tetragonal AgAl3 [No. 129]; HSE; calculated band gap 0.00 eV
tetragonal Rb2ZrBr5Cl [No. 107]; GGA-PBEsol; calculated band gap 2.62 eV
monoclinic Sc3AsTe2 [No. 15]; GGA-PBEsol; calculated band gap 0.00 eV
monoclinic Cu8Al3 [No. 12]; r²SCAN; calculated band gap 0.00 eV
tetragonal Cr3Mn4 [No. 139], (101) surface plane, film 8.2 angstroms in thickness; v2-sregTM; calculated band gap 0.00 eV
CsZnI3 [C2/m], (110) surface, 8.2 Å film; WC; calculated band gap 3.38 eV
WSiGe [P3212]; HSE; calculated band gap 0.32 eV
Co6GaAl5 [Cmmm], (010) surface, 6.0 Å film; HSE; calculated band gap 0.00 eV
trigonal LiLuTe2 [No. 164]; GGA-PBEsol; calculated band gap 0.79 eV
orthorhombic Ca2ScO3 [No. 71], (001) surface plane, film 9.9 angstroms in thickness; r²SCAN; calculated band gap 0.00 eV
monoclinic Sr2SnS3 [No. 15], (001) surface plane, film 15.9 angstroms in thickness; HSE; calculated band gap 2.57 eV
tetragonal NiCu2Si [No. 119], (100) surface plane, film 3.6 angstroms in thickness; HSE; calculated band gap 0.00 eV
monoclinic LaSc2Rh9 [No. 12], (100) surface plane, film 12.6 angstroms in thickness; HSE; calculated band gap 0.00 eV
tetragonal Cu4As [No. 87], (110) surface plane, film 8.2 angstroms in thickness; LDA; calculated band gap 0.00 eV
monoclinic NbRh [No. 11], (110) surface plane, film 9.5 angstroms in thickness; r²SCAN; calculated band gap 0.00 eV [experiment: bulk NbRh (L1_0, P4/mmm): band gap = 0 eV (a metal, no gap)]
rhombohedral ordered Ga0.8Al0.2As0.8Sb0.2 [No. 160], (11-20) surface plane, film 6.1 angstroms in thickness; LDA; calculated band gap 0.28 eV